Calculated properties

| Crystal | Space group | Case | Theory | Remark | Formation energy per atom [eV/atom] | lab value |
|---|---|---|---|---|---|---|
| Cs<sub>2</sub>AuCuSe<sub>2</sub> | C2/m, No. 12 | - | HSE06 | - | -0.9 | - |
| MnFe<sub>3</sub>PdNi | Pm, No. 6 | - | PET-OMat-S (machine-learned potential) | - | 0.1 | - |
| ZnHfO3 | R3c | - | optB88-vdW | doubtful: it includes the strain energy of another functional's geometry | -3.0 | - |
| HfZrZnN | Amm2 | 1 + 1 superlattice | HSE06 | doubtful: it includes the strain energy of another functional's geometry | -1.1 | - |
| TiVB<sub>2</sub> | Pmc2<sub>1</sub>, No. 26 | 1:1 superlattice | PBEsol | - | -0.9 | - |
| Y2BiO2 | I4/mmm | - | LDA | - | -3.0 | - |
| HfZrTi<sub>2</sub>Ge<sub>8</sub> | Pmm2, No. 25 | 2:2 superlattice | r2SCAN | - | -0.5 | - |
| gallium vanadate | P2/c, No. 13 | - | PBEsol | - | -2.2 | - |
| HfZrB4 | P6/mmm | 2 + 2 superlattice | PBEsol | - | -1.1 | - |
| IrCo4 | C2/m | - | PBEsol | - | 0.1 | - |
| silicon diselenide | I-42d, No. 122 | - | SCAN | - | -0.5 | SiSe2 (phase not stated): formation enthalpy -177.6 kJ/mol (single crystal, 298.15 K, fluorine combustion calorimetry) |
| Hg<sub>5</sub>ZnSeSTe<sub>4</sub> | P3m1, No. 156 | 2:2 superlattice | SevenNet-0 (machine-learned potential) | - | -0.2 | - |
| HfZrCSi | Pm, No. 6 | - | r2SCAN | - | -0.9 | - |
| Sr<sub>4</sub>Hg<sub>3</sub>Ga | Pmm2, No. 25 | - | r2SCAN | - | -0.5 | - |
| Li2Lu2Pd2SiGe | R3m | 1 + 1 superlattice | r2SCAN | - | -0.7 | - |
| Ta6WIr5 | Cmmm | - | HSE06 | - | -0.5 | - |
| Sc<sub>2</sub>TaNbN<sub>4</sub> | R3m, No. 160 | 2:2 superlattice | r2SCAN | - | -1.8 | - |
| Sc<sub>3</sub>ZnN | Pm-3m, No. 221 | - | PET-MAD-S 1.6 (machine-learned potential) | - | -1.1 | - |
| Hf<sub>4</sub>GaGe | P4/nbm, No. 125 | 1:1 superlattice | rMS-RPBEl | doubtful: it includes the strain energy of another functional's geometry | -0.6 | - |
| PdPbSe | Pca2<sub>1</sub>, No. 29 | - | HSE06 | doubtful: it includes the strain energy of another functional's geometry | -0.5 | - |
| FeNi<sub>4</sub> | I4/m, No. 87 | - | LDA | doubtful: it includes the strain energy of another functional's geometry | 0.0 | - |
| HfGe | Pnma, No. 62 | - | r2SCAN | - | -0.7 | - |
| CVMo | P3m1, No. 156 | 1:1 superlattice | r2SCAN | - | -0.4 | - |
| TaNbS4 | P-3m1 | 4 + 4 superlattice | HSE06+D3(BJ) | - | -1.3 | - |